Computed values

Within hybrid DFT (HSE06), Pd_Mo in free-standing monolayer 2H-MoTe2 (remark: such sites, shapes and spins missed their lab check) is found to have a separation between the Pd atom and its closest neighbour, Te, for q = +2 of 2.65 Å, a Bader charge of the Pd atom in charge state +2 of -0.33 e, a separation between the Pd atom and its closest neighbour, Te, for q = 0 of 2.64 Å, a Bader charge of the Pd atom in charge state 0 of -0.31 e, a separation between the Pd atom and its closest neighbour, Te, for q = -1 of 2.67 Å and a Bader charge of the Pd atom in charge state -1 of -0.28 e.